DFT results

* CoSi2 (cobalt disilicide) (Fm-3m), 0.2 at.% Co-rich: PBEsol + transition-state theory with r2SCAN vibrations (remark: the same calculation in r2SCAN missed its lab check on diffusion in compounds; the vibrations may not be converged with the k-points; a lower path may exist) log10 of the net-transport (not tracer) diffusivity of Si in cm²/s at 100 °C -54.1, log10 of the net-transport (not tracer) diffusivity of Si in cm²/s at 300 °C -35.5, log10 of the net-transport (not tracer) diffusivity of Si in cm²/s at 400 °C -30.3
* Pd2Si (palladium silicide) (P-62m), 0.2 at.% Si-rich: r2SCAN + transition-state theory with r2SCAN vibrations (remark: this method missed its lab check on diffusion in compounds; the vibrations may not be converged with the k-points; the crystal distorts easily, so it may depend on the cell; may be far off, as the crystal is nearly unstable; a lower path may exist) log10 of the net-transport (not tracer) diffusivity of Si in cm²/s at 100 °C (along c) -5.6, log10 of the net-transport (not tracer) diffusivity of Si in cm²/s at 300 °C (along c) -5.6, log10 of the net-transport (not tracer) diffusivity of Si in cm²/s at 400 °C (along c) -5.6, prefactor of the net-transport (not tracer) diffusivity of Si (along c) 3e-06 cm²/s